DFT results

Calculations on cubic In2O3 (Ia-3) doped with 1.9×10²¹ cm⁻³ Ge (6.25% of the In sites) (dopants: neutral and periodic, site neighbors: 6 O, lattice: undoped r2SCAN, site symmetry: -3, SOC: off) with r²SCAN (remark: not checked against measurements; another form is close in energy, and other methods may prefer it) yield a free electrons per dopant of 1.
Calculations on W-doped In2O3 (Ia-3, 9.5×10²⁰ cm⁻³, 3.12% of In sites substituted) (dopants: neutral and periodic, site neighbors: 6 O, lattice: undoped r2SCAN, site symmetry: 2, SOC: off) with LAK on r²SCAN geometries (remark: not checked against measurements; another form is close in energy, and other methods may prefer it; one dopant per cell can't show mixed charge states) yield a free electrons per dopant of 1.
With TASK on r²SCAN geometries, we obtain for F-doped In2O3 (Ia-3, 9.5×10²⁰ cm⁻³, 2.08% of O sites substituted) (periodically repeated neutral dopants, lattice constants fixed at the undoped r2SCAN values, no SOC) (remark: not checked against measurements) a free electrons per dopant of 1.
With r²SCAN, we obtain for hexagonal ZnO (P63mc) with F substituting for 2.78% of the O atoms (1.2×10²¹ cm⁻³) (periodically repeated neutral dopants, lattice constants fixed at the undoped r2SCAN values, no SOC) (remark: not checked against measurements) a free electrons per dopant of 1.
Calculations on SiGe (F-43m) with P on 3.7% of the Si sites (8.7×10²⁰ cm⁻³) (ordered alloy, periodic array of neutral dopants, at the undoped r2SCAN lattice, no spin-orbit coupling) with LAK on r²SCAN geometries (remark: not checked against measurements) yield a free electrons per dopant of 1.
Calculations on Sn-doped InP (F-43m, 6.25% of In sites substituted, 1.2×10²¹ cm⁻³) (neutral dopants in a periodic supercell, lattice constants fixed at the undoped r2SCAN+rVV10 values, without SOC) with HSE06 on r²SCAN geometries (remark: not checked against measurements; one dopant per cell can't show mixed charge states) yield a free electrons per dopant of 1.
Calculations on Ti-doped InGaZnO4 (R3m, 6.25% of Ga sites, 7.7×10²⁰ cm⁻³) (Ga and Zn on separate crystal planes, periodically arranged neutral dopants, cell fixed to the undoped r2SCAN one, spin-orbit interaction omitted) with r²SCAN (remark: not checked against measurements; one dopant per cell can't show mixed charge states) yield a free electrons per dopant of 1.
With LAK on r²SCAN geometries, we obtain for Nb-substituted InGaZnO4 (R3m, 11.1% of the Zn sublattice, 1.4×10²¹ cm⁻³) (Ga and Zn on separate crystal planes, periodically arranged neutral dopants, cell fixed to the undoped r2SCAN one, spin-orbit interaction omitted) (remark: not checked against measurements; one dopant per cell can't show mixed charge states) a free electrons per dopant of 1.
Calculations on F-doped β-Ga2O3 (C2/m, 5.56% of O sites substituted, 3.2×10²¹ cm⁻³) (ordered array of neutral impurities, 3 nearest-neighbor Ga of which 1 tetrahedral, pure host's r2SCAN lattice, local symmetry C_s, spin-orbit coupling neglected) with TASK on r²SCAN geometries (remark: not checked against measurements; another form is close in energy, and other methods may prefer it) yield a free electrons per dopant of 1.
With LAK on r²SCAN geometries, we obtain for Zr-doped InGaZnO4 (R3m, 6.25% of Ga sites, 7.7×10²⁰ cm⁻³) (Ga and Zn on separate crystal planes, periodically arranged neutral dopants, cell fixed to the undoped r2SCAN one, spin-orbit interaction omitted) (remark: not checked against measurements) a free electrons per dopant of 1.
With r²SCAN, we obtain for the P6₃mc phase of ZnO with 2.08% of its zinc atoms replaced by molybdenum (8.8×10²⁰ cm⁻³) (periodically repeated neutral dopants, lattice constants fixed at the undoped r2SCAN values, no SOC) (remark: not checked against measurements; one dopant per cell can't show mixed charge states) a free electrons per dopant of 2.
With LAK on r²SCAN geometries, we obtain for Ta-doped β-Ga2O3 (C2/m, 4.17% of Ga sites substituted, 1.6×10²¹ cm⁻³) (uncharged dopants in a regular array, each next to 6 oxygen atoms, r2SCAN lattice as before doping, SOC ignored) (remark: not checked against measurements; one dopant per cell can't show mixed charge states) a free electrons per dopant of 1.